Simulation summary

At the r²SCAN level, a 2D form of Si$_3$H (with Cl for the outermost H) shows a calculated minimum direct band gap of 1.854 eV.

According to HSE06@PBE, orthorhombic Cd$_3$SSe$_2$ [Imm2] has a calculated minimum direct band gap of 1.488 eV.